Calculated properties

Task: estimate the DFT-r2SCAN result for LiGaH4 (I41/a).
Answer: density 2.28 g/cm³, energy above competing phases 46 meV/atom and cohesive energy 2.41 eV/atom

Q: What does DFT-PBE give for monoclinic Al$_2$Si$_4$O$_{11}$ (C2/m)?
A: The density is 2.25 g/cm³, the energy above competing phases is 28 meV/atom and the cohesive energy is 6.32 eV/atom.